Relaxed structures from a DFT study of O2 adsorbed on Ir(211) precovered with 1.6 acac per nm²

They can include metastable forms and reference structures, such as a clean host or a free molecule. Learned potentials proposed many of the starting structures, and made any amorphous part.

A slab (C15H21Ir120O8), relaxed in rev-vdW-DF2 with the first 60 atoms held:
164
Lattice="13.643 0 0 -2.7286 13.3674 0 0 0 27.5" pbc="T T F"
Ir 6.822 0 6
Ir -0.273 1.337 6
Ir 6.276 2.674 6
Ir -0.819 4.01 6
Ir 5.73 5.347 6
Ir -1.364 6.684 6
Ir 5.184 8.02 6
Ir -1.91 9.357 6
Ir 4.639 10.694 6
Ir -2.456 12.031 6
Ir 2.183 0.446 6.788
Ir 8.732 1.782 6.788
Ir 1.637 3.119 6.788
Ir 8.186 4.456 6.788
Ir 1.091 5.792 6.788
Ir 7.64 7.129 6.788
Ir 0.546 8.466 6.788
Ir 7.094 9.803 6.788
Ir 0 11.139 6.788
Ir 6.549 12.476 6.788
Ir 11.187 0.891 7.575
Ir 4.093 2.228 7.575
Ir 10.642 3.565 7.575
Ir 3.547 4.901 7.575
Ir 10.096 6.238 7.575
Ir 3.002 7.575 7.575
Ir 9.55 8.912 7.575
Ir 2.456 10.248 7.575
Ir 9.004 11.585 7.575
Ir 1.91 12.922 7.575
Ir 0 0 8.363
Ir 6.549 1.337 8.363
Ir -0.546 2.674 8.363
Ir 6.003 4.01 8.363
Ir -1.091 5.347 8.363
Ir 5.457 6.684 8.363
Ir -1.637 8.02 8.363
Ir 4.912 9.357 8.363
Ir -2.183 10.694 8.363
Ir 4.366 12.031 8.363
Ir 9.004 0.446 9.151
Ir 1.91 1.782 9.151
Ir 8.459 3.119 9.151
Ir 1.364 4.456 9.151
Ir 7.913 5.792 9.151
Ir 0.819 7.129 9.151
Ir 7.367 8.466 9.151
Ir 0.273 9.803 9.151
Ir 6.822 11.139 9.151
Ir -0.273 12.476 9.151
Ir 4.366 0.891 9.938
Ir 10.914 2.228 9.938
Ir 3.82 3.565 9.938
Ir 10.369 4.901 9.938
Ir 3.274 6.238 9.938
Ir 9.823 7.575 9.938
Ir 2.729 8.912 9.938
Ir 9.277 10.248 9.938
Ir 2.183 11.585 9.938
Ir 8.732 12.922 9.938
Ir 6.796 -0.001 10.707
Ir 13.334 1.326 10.719
Ir 6.253 2.674 10.714
Ir 12.8 4.013 10.713
Ir 5.693 5.337 10.716
Ir 12.251 6.681 10.721
Ir 5.143 8.015 10.723
Ir 11.707 9.351 10.718
Ir 4.602 10.685 10.712
Ir 11.16 12.028 10.716
Ir 2.15 0.443 11.449
Ir -0.024 11.131 11.446
Ir 8.717 1.781 11.453
Ir 1.605 3.114 11.457
Ir 8.162 4.457 11.461
Ir 1.08 5.796 11.462
Ir 7.6 7.121 11.456
Ir 0.525 8.46 11.467
Ir 7.058 9.798 11.463
Ir 6.52 12.474 11.458
Ir 11.188 0.89 12.347
Ir 4.102 2.231 12.287
Ir 10.658 3.573 12.28
Ir 3.558 4.893 12.32
Ir 10.109 6.245 12.329
Ir 3.016 7.571 12.344
Ir 9.557 8.906 12.265
Ir 2.467 10.249 12.32
Ir 9.009 11.589 12.295
Ir 1.913 12.919 12.257
Ir 6.566 1.337 13.105
Ir 13.081 2.672 13.078
Ir 6.03 4.012 13.135
Ir -1.065 5.349 13.115
Ir 5.457 6.672 13.112
Ir -1.612 8.024 13.123
Ir 4.926 9.362 13.122
Ir -2.177 10.687 13.107
Ir 4.364 12.036 13.096
Ir -2.721 13.362 13.151
Ir 8.438 3.106 13.745
Ir -0.327 12.457 13.75
Ir 8.998 0.448 13.779
Ir 1.84 1.785 13.756
Ir 1.354 4.451 13.774
Ir 7.899 5.812 13.781
Ir 0.824 7.13 13.792
Ir 7.333 8.441 13.76
Ir 0.278 9.82 13.785
Ir 6.762 11.16 13.767
Ir 4.28 0.873 14.525
Ir 3.767 3.493 14.539
Ir 9.183 10.218 14.532
Ir 10.305 4.904 14.579
Ir 3.215 6.15 14.646
Ir 9.729 7.578 14.575
Ir 2.651 8.963 14.648
Ir 2.085 11.64 14.553
Ir 8.676 12.884 14.56
Ir 10.826 2.204 14.655
O 12.454 2.768 16.001
H 7.277 0.784 16.274
O 3.669 6.208 16.324
O 3.153 9.1 16.304
C 5.186 0.302 16.39
O 9.811 2.68 16.401
O 10.159 8.276 16.423
C 10.009 9.633 16.419
H -1.545 10.103 16.354
O 2.608 12.318 16.373
C 12.378 3.912 16.535
C 11.167 4.708 16.531
C 3.801 0.804 16.583
O 3.7 3.208 16.614
C 9.87 4.014 16.562
C 8.618 10.136 16.575
O 8.554 12.548 16.624
H 6.249 2.143 16.804
H 3.104 0.016 16.899
C 6.394 1.057 16.873
H 7.772 4.342 16.883
H 0.133 5.477 16.919
H 7.91 9.345 16.853
C 11.207 10.384 16.934
H 11.064 11.471 16.857
H 0.827 3.825 17.001
H 11.226 5.677 17.036
C 3.535 2.102 17.202
C -0.052 4.438 17.237
C 8.293 11.432 17.165
C 8.731 4.596 17.357
H 8.815 5.689 17.43
H 6.595 0.779 17.923
H 11.38 10.107 17.989
H 6.489 11.176 18.241
H -0.222 4.453 18.326
H 8.743 4.161 18.372
C 7.535 11.461 18.455
H 1.966 1.74 18.593
C 2.996 2.138 18.599
H 7.541 12.472 18.879
H 2.981 3.166 18.978
H 7.929 10.729 19.174
H 3.584 1.488 19.264

A slab (C15H21Ir120O8), relaxed in rev-vdW-DF2 with the first 60 atoms held:
164
Lattice="13.643 0 0 -2.7286 13.3674 0 0 0 27.5" pbc="T T F"
Ir 6.822 0 6
Ir -0.273 1.337 6
Ir 6.276 2.674 6
Ir -0.819 4.01 6
Ir 5.73 5.347 6
Ir -1.364 6.684 6
Ir 5.184 8.02 6
Ir -1.91 9.357 6
Ir 4.639 10.694 6
Ir -2.456 12.031 6
Ir 2.183 0.446 6.788
Ir 8.732 1.782 6.788
Ir 1.637 3.119 6.788
Ir 8.186 4.456 6.788
Ir 1.091 5.792 6.788
Ir 7.64 7.129 6.788
Ir 0.546 8.466 6.788
Ir 7.094 9.803 6.788
Ir 0 11.139 6.788
Ir 6.549 12.476 6.788
Ir 11.187 0.891 7.575
Ir 4.093 2.228 7.575
Ir 10.642 3.565 7.575
Ir 3.547 4.901 7.575
Ir 10.096 6.238 7.575
Ir 3.002 7.575 7.575
Ir 9.55 8.912 7.575
Ir 2.456 10.248 7.575
Ir 9.004 11.585 7.575
Ir 1.91 12.922 7.575
Ir 0 0 8.363
Ir 6.549 1.337 8.363
Ir -0.546 2.674 8.363
Ir 6.003 4.01 8.363
Ir -1.091 5.347 8.363
Ir 5.457 6.684 8.363
Ir -1.637 8.02 8.363
Ir 4.912 9.357 8.363
Ir -2.183 10.694 8.363
Ir 4.366 12.031 8.363
Ir 9.004 0.446 9.151
Ir 1.91 1.782 9.151
Ir 8.459 3.119 9.151
Ir 1.364 4.456 9.151
Ir 7.913 5.792 9.151
Ir 0.819 7.129 9.151
Ir 7.367 8.466 9.151
Ir 0.273 9.803 9.151
Ir 6.822 11.139 9.151
Ir -0.273 12.476 9.151
Ir 4.366 0.891 9.938
Ir 10.914 2.228 9.938
Ir 3.82 3.565 9.938
Ir 10.369 4.901 9.938
Ir 3.274 6.238 9.938
Ir 9.823 7.575 9.938
Ir 2.729 8.912 9.938
Ir 9.277 10.248 9.938
Ir 2.183 11.585 9.938
Ir 8.732 12.922 9.938
Ir 13.342 1.334 10.716
Ir 6.25 2.67 10.707
Ir 12.797 4.008 10.714
Ir 5.705 5.346 10.709
Ir 12.244 6.677 10.72
Ir 5.151 8.014 10.719
Ir 11.71 9.358 10.718
Ir 4.598 10.685 10.723
Ir 11.157 12.022 10.718
Ir 4.055 13.362 10.713
Ir 1.613 3.119 11.445
Ir 2.149 0.436 11.453
Ir 8.702 1.782 11.457
Ir 8.167 4.456 11.452
Ir 1.06 5.79 11.456
Ir 7.618 7.126 11.459
Ir 0.524 8.464 11.467
Ir 7.062 9.799 11.47
Ir -0.009 11.135 11.462
Ir 6.508 12.468 11.457
Ir 11.188 0.884 12.263
Ir 4.095 2.227 12.256
Ir 10.644 3.569 12.297
Ir 3.552 4.905 12.287
Ir 3.015 7.567 12.324
Ir 9.57 8.917 12.28
Ir 2.472 10.244 12.338
Ir 9.015 11.586 12.327
Ir 1.925 12.924 12.322
Ir 10.107 6.238 12.352
Ir 6.568 1.342 13.118
Ir -0.538 2.671 13.117
Ir 6 4.011 13.093
Ir 12.547 5.349 13.131
Ir 5.482 6.679 13.129
Ir -1.625 8.022 13.089
Ir 4.925 9.355 13.116
Ir -2.149 10.698 13.115
Ir 4.368 12.028 13.11
Ir -2.726 13.36 13.112
Ir 8.967 0.426 13.762
Ir 1.858 1.768 13.751
Ir 8.398 3.135 13.765
Ir 1.29 4.456 13.756
Ir 7.906 5.789 13.776
Ir 0.808 7.123 13.779
Ir 7.353 8.455 13.751
Ir 0.287 9.806 13.786
Ir 6.811 11.159 13.785
Ir -0.27 12.492 13.784
Ir 10.831 2.202 14.536
Ir 3.729 3.548 14.528
Ir 3.223 6.168 14.539
Ir 4.272 0.948 14.552
Ir 10.307 4.861 14.564
Ir 2.674 8.827 14.644
Ir 9.217 10.249 14.578
Ir 8.637 12.923 14.572
Ir 9.735 7.549 14.652
Ir 2.099 11.636 14.65
O 11.348 8.082 16.003
H 0.142 2.025 16.293
H 6.724 3.44 16.265
O 3.153 8.896 16.315
O 2.563 11.767 16.318
O 11.821 0.243 16.417
O 4.787 1.629 16.376
C 11.692 1.602 16.406
C 4.637 2.98 16.39
O 8.714 8.024 16.396
C 10.085 10.039 16.527
C 10.318 2.139 16.586
C 3.255 3.488 16.589
O 10.254 4.548 16.632
O 3.168 5.891 16.609
C 11.282 9.219 16.555
C 8.781 9.353 16.568
H -0.739 10.563 16.701
H 12.796 3.423 16.806
H 5.719 4.82 16.788
H 9.597 1.367 16.888
C 12.915 2.333 16.893
H 2.56 2.703 16.914
C 5.85 3.732 16.868
H 6.684 9.66 16.918
H 10.151 11.005 17.038
C 10.073 3.44 17.212
C 2.999 4.791 17.204
H -0.38 8.928 17.326
C -1.147 9.709 17.275
C 7.649 9.938 17.368
H 7.723 11.032 17.42
H 13.102 2.06 17.948
H 6.043 3.461 17.922
H -1.399 10.083 18.278
H 7.681 9.521 18.39
H 8.557 2.982 18.635
C 9.545 3.473 18.613
H 1.432 4.461 18.603
C 2.469 4.839 18.604
H 9.445 4.506 18.964
H 2.472 5.87 18.978
H 10.197 2.897 19.288
H 3.049 4.182 19.269

A slab (C15H21Ir120O8), relaxed in rev-vdW-DF2 with the first 60 atoms held:
164
Lattice="13.643 0 0 -2.7286 13.3674 0 0 0 27.5" pbc="T T F"
Ir 6.822 0 6
Ir -0.273 1.337 6
Ir 6.276 2.674 6
Ir -0.819 4.01 6
Ir 5.73 5.347 6
Ir -1.364 6.684 6
Ir 5.184 8.02 6
Ir -1.91 9.357 6
Ir 4.639 10.694 6
Ir -2.456 12.031 6
Ir 2.183 0.446 6.788
Ir 8.732 1.782 6.788
Ir 1.637 3.119 6.788
Ir 8.186 4.456 6.788
Ir 1.091 5.792 6.788
Ir 7.64 7.129 6.788
Ir 0.546 8.466 6.788
Ir 7.094 9.803 6.788
Ir 0 11.139 6.788
Ir 6.549 12.476 6.788
Ir 11.187 0.891 7.575
Ir 4.093 2.228 7.575
Ir 10.642 3.565 7.575
Ir 3.547 4.901 7.575
Ir 10.096 6.238 7.575
Ir 3.002 7.575 7.575
Ir 9.55 8.912 7.575
Ir 2.456 10.248 7.575
Ir 9.004 11.585 7.575
Ir 1.91 12.922 7.575
Ir 0 0 8.363
Ir 6.549 1.337 8.363
Ir -0.546 2.674 8.363
Ir 6.003 4.01 8.363
Ir -1.091 5.347 8.363
Ir 5.457 6.684 8.363
Ir -1.637 8.02 8.363
Ir 4.912 9.357 8.363
Ir -2.183 10.694 8.363
Ir 4.366 12.031 8.363
Ir 9.004 0.446 9.151
Ir 1.91 1.782 9.151
Ir 8.459 3.119 9.151
Ir 1.364 4.456 9.151
Ir 7.913 5.792 9.151
Ir 0.819 7.129 9.151
Ir 7.367 8.466 9.151
Ir 0.273 9.803 9.151
Ir 6.822 11.139 9.151
Ir -0.273 12.476 9.151
Ir 4.366 0.891 9.938
Ir 10.914 2.228 9.938
Ir 3.82 3.565 9.938
Ir 10.369 4.901 9.938
Ir 3.274 6.238 9.938
Ir 9.823 7.575 9.938
Ir 2.729 8.912 9.938
Ir 9.277 10.248 9.938
Ir 2.183 11.585 9.938
Ir 8.732 12.922 9.938
Ir 13.342 1.334 10.716
Ir 6.25 2.67 10.707
Ir 12.797 4.007 10.714
Ir 5.705 5.346 10.709
Ir 12.244 6.677 10.72
Ir 5.151 8.014 10.719
Ir 11.71 9.358 10.718
Ir 4.598 10.685 10.723
Ir 11.157 12.021 10.718
Ir 4.055 13.362 10.713
Ir 1.613 3.119 11.444
Ir 2.149 0.436 11.453
Ir 8.702 1.782 11.457
Ir 8.167 4.456 11.452
Ir 1.06 5.79 11.456
Ir 7.618 7.126 11.459
Ir 0.524 8.464 11.467
Ir 7.062 9.799 11.47
Ir -0.009 11.135 11.462
Ir 6.507 12.468 11.457
Ir 11.187 0.884 12.263
Ir 4.095 2.227 12.256
Ir 10.643 3.569 12.297
Ir 3.552 4.906 12.286
Ir 3.015 7.567 12.324
Ir 9.57 8.917 12.28
Ir 2.472 10.244 12.337
Ir 9.014 11.586 12.327
Ir 1.925 12.924 12.323
Ir 10.107 6.238 12.352
Ir 6.567 1.342 13.118
Ir -0.538 2.671 13.117
Ir 5.999 4.011 13.094
Ir 12.547 5.349 13.131
Ir 5.481 6.679 13.129
Ir -1.625 8.022 13.089
Ir 4.925 9.355 13.116
Ir -2.149 10.697 13.116
Ir 4.368 12.028 13.11
Ir -2.727 13.36 13.112
Ir 8.967 0.425 13.762
Ir 1.857 1.767 13.751
Ir 8.398 3.136 13.765
Ir 1.29 4.457 13.755
Ir 7.905 5.789 13.776
Ir 0.807 7.123 13.779
Ir 7.353 8.455 13.751
Ir 0.287 9.806 13.786
Ir 6.811 11.159 13.785
Ir -0.27 12.492 13.785
Ir 10.829 2.202 14.536
Ir 3.725 3.547 14.527
Ir 3.223 6.168 14.539
Ir 4.273 0.948 14.553
Ir 10.306 4.861 14.564
Ir 2.673 8.827 14.644
Ir 9.217 10.248 14.578
Ir 8.636 12.922 14.572
Ir 9.735 7.549 14.652
Ir 2.099 11.635 14.651
O 11.347 8.081 16.005
H 0.135 2.033 16.297
H 6.708 3.466 16.28
O 3.151 8.894 16.315
O 2.562 11.767 16.318
O 11.818 0.244 16.417
O 4.785 1.636 16.377
C 11.686 1.603 16.407
C 4.625 2.986 16.392
O 8.712 8.024 16.396
C 10.085 10.038 16.527
C 10.31 2.136 16.585
C 3.236 3.48 16.585
O 10.245 4.546 16.632
O 3.147 5.883 16.608
C 11.281 9.217 16.556
C 8.781 9.353 16.568
H -0.731 10.55 16.693
H 12.783 3.427 16.811
H 5.686 4.834 16.803
H 9.59 1.361 16.884
C 12.906 2.337 16.896
H 2.548 2.687 16.905
C 5.828 3.747 16.879
H 6.684 9.661 16.919
H 10.151 11.004 17.038
C 10.057 3.436 17.208
C 2.954 4.78 17.191
H -0.387 8.921 17.341
C -1.148 9.707 17.276
C 7.649 9.938 17.368
H 7.724 11.032 17.42
H 6.017 3.474 17.933
H 13.093 2.064 17.951
H -1.402 10.096 18.273
H 7.681 9.522 18.39
H 1.292 4.534 18.488
H 8.522 2.976 18.609
C 9.509 3.468 18.601
C 2.354 4.826 18.563
H 9.403 4.501 18.951
H 2.408 5.844 18.967
H 2.84 4.108 19.239
H 10.152 2.893 19.286

A slab (C15H21Ir120O8), relaxed in rev-vdW-DF2 with the first 60 atoms held:
164
Lattice="13.643 0 0 -2.7286 13.3674 0 0 0 27.5" pbc="T T F"
Ir 6.822 0 6
Ir -0.273 1.337 6
Ir 6.276 2.674 6
Ir -0.819 4.01 6
Ir 5.73 5.347 6
Ir -1.364 6.684 6
Ir 5.184 8.02 6
Ir -1.91 9.357 6
Ir 4.639 10.694 6
Ir -2.456 12.031 6
Ir 2.183 0.446 6.788
Ir 8.732 1.782 6.788
Ir 1.637 3.119 6.788
Ir 8.186 4.456 6.788
Ir 1.091 5.792 6.788
Ir 7.64 7.129 6.788
Ir 0.546 8.466 6.788
Ir 7.094 9.803 6.788
Ir 0 11.139 6.788
Ir 6.549 12.476 6.788
Ir 11.187 0.891 7.575
Ir 4.093 2.228 7.575
Ir 10.642 3.565 7.575
Ir 3.547 4.901 7.575
Ir 10.096 6.238 7.575
Ir 3.002 7.575 7.575
Ir 9.55 8.912 7.575
Ir 2.456 10.248 7.575
Ir 9.004 11.585 7.575
Ir 1.91 12.922 7.575
Ir 0 0 8.363
Ir 6.549 1.337 8.363
Ir -0.546 2.674 8.363
Ir 6.003 4.01 8.363
Ir -1.091 5.347 8.363
Ir 5.457 6.684 8.363
Ir -1.637 8.02 8.363
Ir 4.912 9.357 8.363
Ir -2.183 10.694 8.363
Ir 4.366 12.031 8.363
Ir 9.004 0.446 9.151
Ir 1.91 1.782 9.151
Ir 8.459 3.119 9.151
Ir 1.364 4.456 9.151
Ir 7.913 5.792 9.151
Ir 0.819 7.129 9.151
Ir 7.367 8.466 9.151
Ir 0.273 9.803 9.151
Ir 6.822 11.139 9.151
Ir -0.273 12.476 9.151
Ir 4.366 0.891 9.938
Ir 10.914 2.228 9.938
Ir 3.82 3.565 9.938
Ir 10.369 4.901 9.938
Ir 3.274 6.238 9.938
Ir 9.823 7.575 9.938
Ir 2.729 8.912 9.938
Ir 9.277 10.248 9.938
Ir 2.183 11.585 9.938
Ir 8.732 12.922 9.938
Ir 6.796 -0.001 10.707
Ir 13.334 1.326 10.719
Ir 6.253 2.674 10.714
Ir 12.8 4.013 10.713
Ir 5.693 5.337 10.716
Ir 12.251 6.681 10.721
Ir 5.143 8.015 10.723
Ir 11.707 9.351 10.718
Ir 4.602 10.685 10.712
Ir 11.16 12.028 10.716
Ir 2.15 0.443 11.449
Ir -0.024 11.131 11.446
Ir 8.717 1.781 11.453
Ir 1.605 3.114 11.457
Ir 8.162 4.457 11.461
Ir 1.08 5.796 11.462
Ir 7.6 7.121 11.456
Ir 0.525 8.46 11.467
Ir 7.058 9.798 11.464
Ir 6.52 12.474 11.458
Ir 11.188 0.89 12.347
Ir 4.102 2.231 12.287
Ir 10.657 3.573 12.28
Ir 3.558 4.893 12.32
Ir 10.109 6.245 12.328
Ir 3.016 7.571 12.344
Ir 9.557 8.906 12.265
Ir 2.467 10.249 12.32
Ir 9.009 11.588 12.296
Ir 1.914 12.919 12.257
Ir 6.566 1.337 13.105
Ir 13.081 2.672 13.078
Ir 6.029 4.012 13.135
Ir -1.065 5.349 13.115
Ir 5.457 6.672 13.112
Ir -1.612 8.024 13.123
Ir 4.926 9.362 13.122
Ir -2.177 10.687 13.107
Ir 4.364 12.036 13.096
Ir -2.721 13.362 13.15
Ir 8.438 3.106 13.744
Ir -0.328 12.456 13.749
Ir 8.999 0.448 13.78
Ir 1.84 1.785 13.755
Ir 1.353 4.451 13.774
Ir 7.899 5.812 13.781
Ir 0.824 7.13 13.792
Ir 7.334 8.442 13.761
Ir 0.278 9.82 13.785
Ir 6.763 11.159 13.768
Ir 4.279 0.873 14.524
Ir 3.767 3.493 14.539
Ir 9.186 10.219 14.533
Ir 10.304 4.904 14.578
Ir 3.215 6.15 14.646
Ir 9.729 7.578 14.575
Ir 2.651 8.963 14.648
Ir 2.085 11.64 14.553
Ir 8.677 12.884 14.56
Ir 10.826 2.205 14.655
O 12.454 2.774 16.002
H 7.265 0.801 16.282
O 3.671 6.207 16.324
O 3.152 9.1 16.304
H -1.53 10.08 16.342
C 5.178 0.305 16.391
O 9.81 2.679 16.401
O 10.16 8.27 16.424
C 10.02 9.629 16.418
O 2.606 12.322 16.373
C 12.375 3.919 16.534
C 11.161 4.71 16.532
C 3.788 0.798 16.58
O 3.683 3.201 16.613
C 9.866 4.013 16.561
C 8.635 10.144 16.579
O 8.577 12.556 16.626
H 6.227 2.151 16.816
H 11.093 11.459 16.844
H 3.096 0.004 16.891
C 6.38 1.065 16.88
H 7.766 4.336 16.877
H 7.92 9.361 16.863
C 11.226 10.372 16.924
H 0.833 3.867 16.963
H 0.099 5.504 16.959
H 11.216 5.68 17.037
C 3.505 2.093 17.194
C -0.056 4.449 17.235
C 8.335 11.443 17.179
C 8.724 4.593 17.353
H 8.805 5.685 17.426
H 6.58 0.784 17.93
H 11.401 10.097 17.98
H -0.208 4.413 18.328
H 6.584 11.182 18.341
H 8.734 4.157 18.368
H 1.891 1.743 18.533
C 7.637 11.476 18.502
C 2.926 2.125 18.576
H 7.655 12.489 18.92
H 2.913 3.15 18.963
H 8.07 10.75 19.206
H 3.483 1.461 19.253

A slab (C15H21Ir120O8, net moment 1.8 μB), relaxed in rev-vdW-DF2 with the first 60 atoms held:
164
Lattice="13.643 0 0 -2.7286 13.3674 0 0 0 27.5" pbc="T T F"
Ir 6.822 0 6
Ir -0.273 1.337 6
Ir 6.276 2.674 6
Ir -0.819 4.01 6
Ir 5.73 5.347 6
Ir -1.364 6.684 6
Ir 5.184 8.02 6
Ir -1.91 9.357 6
Ir 4.639 10.694 6
Ir -2.456 12.031 6
Ir 2.183 0.446 6.788
Ir 8.732 1.782 6.788
Ir 1.637 3.119 6.788
Ir 8.186 4.456 6.788
Ir 1.091 5.792 6.788
Ir 7.64 7.129 6.788
Ir 0.546 8.466 6.788
Ir 7.094 9.803 6.788
Ir 0 11.139 6.788
Ir 6.549 12.476 6.788
Ir 11.187 0.891 7.575
Ir 4.093 2.228 7.575
Ir 10.642 3.565 7.575
Ir 3.547 4.901 7.575
Ir 10.096 6.238 7.575
Ir 3.002 7.575 7.575
Ir 9.55 8.912 7.575
Ir 2.456 10.248 7.575
Ir 9.004 11.585 7.575
Ir 1.91 12.922 7.575
Ir 0 0 8.363
Ir 6.549 1.337 8.363
Ir -0.546 2.674 8.363
Ir 6.003 4.01 8.363
Ir -1.091 5.347 8.363
Ir 5.457 6.684 8.363
Ir -1.637 8.02 8.363
Ir 4.912 9.357 8.363
Ir -2.183 10.694 8.363
Ir 4.366 12.031 8.363
Ir 9.004 0.446 9.151
Ir 1.91 1.782 9.151
Ir 8.459 3.119 9.151
Ir 1.364 4.456 9.151
Ir 7.913 5.792 9.151
Ir 0.819 7.129 9.151
Ir 7.367 8.466 9.151
Ir 0.273 9.803 9.151
Ir 6.822 11.139 9.151
Ir -0.273 12.476 9.151
Ir 4.366 0.891 9.938
Ir 10.914 2.228 9.938
Ir 3.82 3.565 9.938
Ir 10.369 4.901 9.938
Ir 3.274 6.238 9.938
Ir 9.823 7.575 9.938
Ir 2.729 8.912 9.938
Ir 9.277 10.248 9.938
Ir 2.183 11.585 9.938
Ir 8.732 12.922 9.938
Ir 6.794 0.002 10.716
Ir 13.342 1.331 10.713
Ir 6.244 2.673 10.723
Ir 12.803 4.009 10.714
Ir 5.705 5.345 10.715
Ir 12.244 6.676 10.717
Ir 5.157 8.012 10.721
Ir 11.702 9.357 10.721
Ir 4.617 10.689 10.71
Ir 11.156 12.023 10.721
Ir 6.525 12.47 11.444
Ir 2.148 0.438 11.46
Ir 8.7 1.777 11.45
Ir 1.613 3.113 11.457
Ir 8.161 4.454 11.451
Ir 1.053 5.79 11.467
Ir 7.609 7.135 11.486
Ir 0.505 8.46 11.458
Ir 7.068 9.792 11.486
Ir -0.024 11.138 11.454
Ir 11.183 0.883 12.281
Ir 4.107 2.193 12.304
Ir 10.647 3.563 12.263
Ir 3.556 4.898 12.261
Ir 10.11 6.23 12.321
Ir 3.006 7.608 12.298
Ir 9.546 8.909 12.288
Ir 2.458 10.253 12.262
Ir 9.011 11.596 12.331
Ir 1.914 12.923 12.298
Ir 13.64 0.001 13.116
Ir 6.562 1.342 13.149
Ir -0.53 2.675 13.099
Ir 6 4.022 13.146
Ir 12.55 5.35 13.13
Ir 5.456 6.674 13.121
Ir -1.633 8.013 13.118
Ir 4.913 9.365 13.109
Ir -2.162 10.695 13.133
Ir 4.361 12.039 13.108
Ir 8.964 0.436 13.764
Ir 1.892 1.787 13.786
Ir 8.406 3.12 13.755
Ir 1.34 4.449 13.78
Ir 7.927 5.774 13.78
Ir 0.832 7.142 13.794
Ir 7.336 8.46 13.835
Ir 0.238 9.782 13.765
Ir 6.771 11.184 13.767
Ir -0.331 12.491 13.772
Ir 10.88 2.226 14.53
Ir 3.715 3.573 14.505
Ir 3.187 6.187 14.507
Ir 2.1 11.564 14.533
Ir 4.298 0.888 14.562
Ir 10.297 4.857 14.583
Ir 9.787 7.559 14.557
Ir 2.66 8.897 14.588
Ir 9.191 10.244 14.577
Ir 8.643 12.936 14.559
O 6.831 8.415 15.913
H 5.086 11.494 16.277
C 11.895 2.387 16.37
H 12.65 3.183 16.407
O 3.163 9.652 16.39
C 3 11.006 16.386
C 10.511 2.899 16.538
O 10.381 4.256 16.504
O 10.018 8.083 16.468
C 9.87 9.43 16.506
O 9.224 13.345 16.537
O 4.234 0.548 16.636
H -1.688 9.906 16.552
C 8.517 10.013 16.578
C 1.611 11.505 16.588
C 7.344 9.146 16.791
H 4.056 12.857 16.788
C 12.376 1.118 16.905
H 0.924 10.712 16.911
C 4.202 11.771 16.873
H 8.463 2.475 16.98
C 11.04 10.164 17.108
H 10.885 11.25 17.069
H 8.476 10.942 17.16
C 1.334 12.8 17.207
H 9.568 1.101 17.285
H 0.799 1.3 17.285
C 9.46 2.191 17.348
C -0.128 1.146 17.873
H 4.396 11.51 17.93
H 5.741 8.64 18.117
C 6.739 9.091 18.158
H 11.168 9.841 18.157
H 13.589 0.192 18.409
H 9.541 2.502 18.404
H -0.213 1.984 18.579
H 6.704 10.092 18.61
H -0.222 12.344 18.589
C 0.775 12.818 18.598
H 7.395 8.472 18.795
H 3.412 0.478 18.967
O 7.301 12.474 19.007
H 1.401 12.22 19.278
O 8.2 13.117 19.574
